DFT results

KAlS2 (space group I-42d), on the lattice of KAlSe2 | rev-vdW-DF2 | calculated band-gap energy 2.9 eV
Zr3AgZn2 (space group P4/mmm), -0.8% biaxial strain in the (001) plane | PET-MAD-S 1.6 (machine-learned potential) | total energy per atom referenced to zero strain 0.281 meV per atom | average in-plane stress (tensile positive) -0.312 GPa
K2LaBiSe4 (space group P2/m) | LDA (remark: doubtful: it includes the strain energy of another functional's geometry) | E_form -1.3 eV per atom
AgInSeTe (space group Cc) | r²SCAN+rVV10 | calculated band-gap energy 0.4 eV
FeRhNi (space group I4mm) | SevenNet-l3i5 (machine-learned potential) (remark: doubtful: it relaxed to a cell whose proportions differ from the given one's by over 8%) | C44 83.96 GPa | Poisson's ratio (Voigt–Reuss–Hill average) 0.396 | aggregate compressional wave velocity V_P 6.272 km/s | v_t (polycrystal) 2.601 km/s | Debye temperature Θ_D from the average sound velocity 380.8 K
ZrPtIn (space group P-62m) | HSEsol | volume per atom 19 Å^3/atom
Yb6NbO12 (space group R-3) | HSE06 | volume per atom 13 Å^3/atom
Ca2LaS3 (space group P-3m1) | r²SCAN | volume per atom 24 Å^3/atom